Hg3Ga3SbAs2Te3 (Cm, monoclinic) was studied in hybrid DFT (HSE06) (remark: doubtful: it includes the strain energy of another functional's geometry), where its energy of formation equals -0.26 eV per atom.

Sr2Au3Ga intermetallic (Pmm2, orthorhombic) was studied in PET-OMAD-S (machine-learned potential), where its shear modulus (Hill average) equals 20.04 GPa, its Young's modulus (Hill average) equals 53.48 GPa, its Poisson's ratio (Hill average) equals 0.334, its longitudinal speed of sound in a polycrystal equals 2.912 km/s, its transverse speed of sound in a polycrystal equals 1.453 km/s and its elastic Debye temperature equals 167.4 K.